| formula | space group | functional | result |
|---|---|---|---|
| Ca2 Co7 P4 | Pmn21 | r²SCAN | mean Bader charge (Ca) 1.35 e; mean Bader charge (Co) 0.05 e; mean Bader charge (P) -0.76 e |
| Ce1 Na1 P2 S6 | P-1 | r2SCAN shifted to the HSE06 gap | refractive index at long wavelengths 2.06; electronic permittivity 4.26; refractive index at 589 nm 2.11; birefringence at long wavelengths 0.153; birefringence at 589 nm 0.163; Abbe number 33 |
| Ge1 La4 Zn3 | P4/mmm | r²SCAN | net moment 0.0 μB/atom |
| Cu1 Ni3 O6 | Cmmm | r2SCAN+U | mean interband ε2 from 800 to 2500 nm 16 |
| C5H2S4 | P212121 | r2SCAN+rVV10 | energy above hull 247 meV/atom; cohesive energy 4.86 eV/atom; density 1.89 g/cm³ |
| HfF4·3H2O | P21/c | r2SCAN+rVV10 shifted to the HSE06 gap | onset of direct absorption at 1 per μm 8.32 eV; computed onset above band gap 0.06 eV; onset of direct absorption at 10 per μm 8.72 eV; direct absorption at 589 nm 0.00 per μm; efficiency of an ideal solar cell 0.5 μm thick by direct absorption 0.0 % |
| Ga1 Np3 O12 Tl2 | P-1 | r2SCAN+U | mean Bader basin volume (Tl) 35.4 Å³; mean Bader basin volume (Ga) 6.9 Å³; mean Bader basin volume (Np) 14.0 Å³; mean Bader basin volume (O) 15.5 Å³ |
| Cu1 Ni1 Zn1 | I4mm | r²SCAN | volume 12 Å³/atom |
| C9H8AgN5O3S2 | P21 | r2SCAN+rVV10 | mean Bader charge (Ag) 0.63 e; mean Bader charge (C) 0.45 e; mean Bader charge (O) -0.57 e; mean Bader charge (N) -0.86 e; mean Bader charge (H) 0.12 e; mean Bader charge (S) 0.17 e |
| C13H9ClO4 | P21 | r2SCAN+rVV10 | mean Bader basin volume (C) 9.0 Å³; mean Bader basin volume (H) 6.2 Å³; mean Bader basin volume (O) 16.0 Å³; mean Bader basin volume (Cl) 31.8 Å³ |
| Co1 In3 La4 | P4/mmm | r²SCAN | mean Bader basin volume (La) 25.5 Å³; mean Bader basin volume (Co) 24.6 Å³; mean Bader basin volume (In) 35.1 Å³ |
| Ba2 Ga3 Ge4 Pd1 | P-4m2 | r²SCAN | colour CIELAB (L*) 78; colour CIELAB (a*) 5; colour CIELAB (b*) 2; colour CIELAB (C*) 5 |
| Cr1 Ni1 Ta1 | Amm2 | r2SCAN with spin–orbit coupling | magnetic anisotropy constant 0.63 MJ/m³; magnetic anisotropy energy 0.16 meV per magnetic atom; spin magnetisation 0.17 T |
| F1 Mn1 O3 Ta1 | P-1 | r2SCAN+U | mean spins with what they induce (Mn) 5 μB |
| Ca2 Ge1 Ir3 | R-3m | r²SCAN | mean Bader charge (Ca) 1.35 e; mean Bader charge (Ir) -0.95 e; mean Bader charge (Ge) 0.15 e |
| Ba4InSn | C2/c | r²SCAN | energy of formation -0.5 eV/atom |